First-principles data

| compound | symmetry | case | theory | calculated largest energy gap near the Fermi level [eV] | calculated highest occupied to lowest unoccupied eigenvalue gap [eV] | lab value |
|---|---|---|---|---|---|---|
| Sb$_{2}$SeTe$_{2}$ | - | P$_{\mathrm{Se}}$ in a sheet, 25% P substitution | HSE06 | 1.040 | 0.000 | - |
| indium aluminum nitride In$_{2}$AlN$_{3}$ | P3m1 | - | PBE+D3(BJ) | 0.218 | 0.218 | - |
| gallium scandium indium oxide Ga$_{2}$ScInO$_{6}$ | R3 | neutral V$_{\mathrm{Sc}}$, 40-atom supercell | r2SCAN | 3.029 | 0.000 | - |
| MgGeP$_{2}$ | Pna2$_{1}$ | Si$_{\mathrm{Ge}}$, 1 of 8 replaced | PW91 | 1.458 | 1.458 | undoped MgGeP2 (sphalerite, F-43m): band gap = 2.0 eV |